Computed values

LAK with a full core hole on r²SCAN geometries predicts that an O atom (neighbours Ga at 1.90 Å (which has 5 O), In at 2.06 Å (5 O), In at 2.18 Å (6 O)) in amorphous InGaZnO4 of low density (5.53 g/cm³) (defect-free, quenched sample 6, 1 eV broadening, energy scale calibrated to ZnO's measured peak) (remark: such values missed their lab check; a learned potential made the glass) has a leading-edge position of the O K-edge XAS at σ_abs = 0.25 Mb of 531.07 eV, a normalized first moment of the O K-edge XAS spectrum over 528–548 eV of 538.42 eV, an E_peak (O K-edge XAS, peak 1 of 4) of 532.0 eV, an O K-edge absorption peak energy (2nd of 4 peaks) of 534.5 eV, a hν at O K-edge XAS peak 3 of 4 of 537.8 eV and an O K-edge NEXAFS peak position (4th of 4) of 543.3 eV.